Calculated properties

When V$_{As}^{×}$ (site 2 of 2) in cobalt diarsenide (CoAs$_{2}$) [#2] (36 atoms per supercell) is calculated with rSCAN, the calculated energy gap between occupied and unoccupied states is 0.000 eV.
We ran mBJ on N$_{i}^{×}$ in Ga$_{2}$InN$_{3}$ [#156] (24 atoms per supercell) and found that its calculated widest DOS gap near the Fermi level E$_{F}$ is 0.290 eV and its calculated energy gap between occupied and unoccupied states is 0.290 eV.
Experiment gives CaF2 (Fm-3m) a band gap of 12.1 eV. When fluorite calcium fluoride is calculated with HSE06+D3(BJ), the calculated widest DOS gap near the Fermi level E$_{F}$ is 9.200 eV and the calculated energy gap between occupied and unoccupied states is 9.200 eV.
We ran LDA on a (100)-oriented surface of LaSbTe [#129] (4.4-Å-thick slab) (remark: doubtful: the gap is so narrow that the bands may be crossed or inverted) and found that its calculated smallest direct gap is 0.261 eV.